Simulation summary

- amorphous InGaZnO4 (a-InGaZnO4), O atom (bonded to 1 In and 2 Ga at 1.84 to 2.22 Å), pristine structure from quench run 7: r2SCAN with semicore states (remark: such values missed their lab check; a learned potential made the glass) NQCC C_Q for ¹⁷O 5.05 MHz
- MoO3 (amorphous, OH: 4.1 nm⁻², Mo native oxide model) vs HfO2 (amorphous, OH: 6.7 nm⁻²), initial uptake of MoO2Cl2 after the inhibitor butanethiol (100 Pa; a full layer wherever it stays), at 10 Pa precursor: transition-state theory on r2SCAN+rVV10 (no better than guessing on published processes) (remark: this method missed its lab check on sticking probabilities; first steps on ideal surfaces, not a film's selectivity; one patch of a glass that a learned potential made; the limits are for a further step that takes 1 s or no time; this approach missed its lab check on selectivity) lower bound of log10 of the oxidized-Mo-to-HfO2 uptake-rate ratio at 250 °C -5.7, upper limit of log10 of the uptake rate on oxidised Mo over that on HfO2 at 250 °C 2.5
- the reaction Mo(cyclo[CCHCHCHCH])(Cp)* → Mo(Cp)* + cyclo[CCHCHCHCH]* on Mo(110): rev-vdW-DF2 Mo-C separation at the saddle point for the dissociating bond 3.71 angstrom, ν_imag of the transition state (magnitude, slab frozen) 13 1/cm, net charge on the adsorbate at the saddle point (Bader partitioning) -0.84 e, change in forward activation energy on including zero-point energy 0.05 eV
- 3C-SiC in F-43m, interstitial C, in its lowest form at each charge: DD-r2SCAN (remark: the spin is unsure; not checked against measurements) P_min (q = 0), lowest principal value of the elastic dipole tensor P_ij (P > 0 for expansion) 14.5 eV, intermediate principal elastic dipole component, charge 0 (sign convention: positive = expansive) 14.5 eV, maximum eigenvalue of the elastic dipole tensor P_ij for q = 0 (positive = expansive) 28.9 eV
- α-quartz SiO2(0001) with 9.7 geminal silanols per nm², band of the bend of OH bonded to Si (the higher in wavenumber of 2 such; 7 modes per cell), 1.4 nm² cell: r2SCAN+rVV10 (remark: such values missed their lab check in r2SCAN+rVV10) min. harmonic freq. in the band 1062 1/cm, highest harmonic frequency in the band 1097 1/cm
- θ-Al2O3, Vac(Al) center, charge +2, spin 3/2, on the Al site with 4 O at a mean 1.77 Å, about C1 symmetry, nucleus: Al with 6 O at 1.85 to 2.00 Å, 1.9 Å from the atom with the most spin, mean of 2 alike: HSE06 (remark: a lower, rearranged state exists; the state is in doubt; the ground state is unsure) aluminum-27 nuclear quadrupole coupling eQV_zz/h 3.59 MHz, η_EFG 0.49, net unpaired spin inside the atomic Voronoi polyhedron -0.005 electrons, N_s↑ − N_s↓ in the atom's PAW sphere -0.003 electrons, p-projected spin magnetization within the atom's PAW sphere -0.005 electrons, d contribution to the site's PAW-sphere spin magnetisation -0.001 electrons
- reaction MoBr* + H* → Mo* + HBr* on Mo/N-terminated β-Mo2N(001): harmonic transition-state theory on RPBE//rev-vdW-DF2 (remark: the program warned about an electronic state; probably too high; no saddle, and the path may rise further) log10 of the forward rate constant in s⁻¹ at 200 °C, per site at unit coverages -14.7, log10 of the forward rate constant in s⁻¹ at 300 °C, per site at unit coverages -9.6, log10 of the forward rate constant in s⁻¹ at 400 °C, per site at unit coverages -6.0, log10 k_b (s⁻¹ per site, unit coverages) at 300 °C 12.2
- Si(111), with one H on each top Si atom, etch step (*Si)SiCl3 + HCl(g) → *SiH + SiCl4(g) (HCl breaking the last Si-Si back bond; once the site has reacted with 2 HCl), 1.15 nm² cell: r2SCAN+rVV10 (remark: other bonds change too; the product probably lies well above its usual form) d(Si–H) of the new bond in the product 1.51 angstrom
- beta-Si3N4, Cr(i) center: r²SCAN (remark: a lower state may be missing) no. of unpaired electrons for defect charge +3 3, no. of unpaired electrons for defect charge +2 4, no. of unpaired electrons for defect charge +1 5, local magnetic moment on the Cr atom in charge state +3, within its PAW sphere 2.91 Bohr magnetons, local magnetic moment on the Cr atom in charge state +2, within its PAW sphere 3.40 Bohr magnetons, local magnetic moment on the Cr atom in charge state +1, within its PAW sphere 3.86 Bohr magnetons
- zinc-blende SiGe in F-43m, N on Si's site, an ordered alloy, charge +1, Td symmetry, atom: the defect's N, with 4 Ge as neighbours: r²SCAN ω_E (stiffest axis, all other atoms clamped) 397 1/cm, Einstein-oscillator wavenumber ν̃_E for one atom vibrating along its second-stiffest axis in an otherwise rigid lattice 396 1/cm, lowest vibrational wavenumber from the single-atom partial Hessian (all other atoms frozen) 396 1/cm
- a shorted capacitor of tetragonal (P4mm) PbTiO3 (001) between Pt(001) electrodes, 17 cation planes thick, ending in PbO, fcc Pt strained to fit the film, abrupt single-domain model, with La in place of all the outermost cations at its top interface, polarized toward the top interface, planes counted from the interface that the polarization points away from: r2SCAN+rVV10 (remark: not checked against measurements) out-of-plane polar cation–anion displacement in cation layer 7 0.26 angstrom, out-of-plane polar cation–anion displacement in cation layer 8 0.21 angstrom, out-of-plane polar cation–anion displacement in cation layer 9 0.26 angstrom, out-of-plane polar cation–anion displacement in cation layer 10 0.21 angstrom, out-of-plane polar cation–anion displacement in cation layer 11 0.26 angstrom, out-of-plane polar cation–anion displacement in cation layer 12 0.21 angstrom
- Mg-substituted wurtzite ZnO (66.7% cation-site substitution), stress-free, Mg32Zn16O48 SQS supercell, one configuration: HSE06 (remark: not checked against measurements) cell parameter a 3.266 angstrom, c-axis lattice parameter 5.129 angstrom